DFT results

At the PET-OMat-S (machine-learned potential) level, Mg3Hg3S4Se2 in P4mm shows a lowest optical-branch frequency at the BZ center (negative for an imaginary mode) of 27.59 1/cm.

According to PBEsol, monoclinic MgTa₂S₆ in C2/m has an E_form of -0.85 eV atom⁻¹.

According to PET-OMat-S (machine-learned potential), tetragonal LiGa₃As₂Te₂ in P4̄m2 has an elastic stiffness constant C44 of 17.32 GPa, a Poisson's ratio νH in the Hill approximation of 0.280, a longitudinal sound velocity vl (polycrystalline) of 3.716 km s⁻¹, a transverse wave speed cT in a polycrystalline solid of 2.055 km s⁻¹ and an elastic-constant Debye temperature TD of 227.5 K.

At the PET-MAD-S 1.6 (machine-learned potential) level, trigonal ScGaAlN₃ in P3m1 (-1.5% (0001) biaxial strain) shows a mean atomic volume of 9.4 A^3/atom.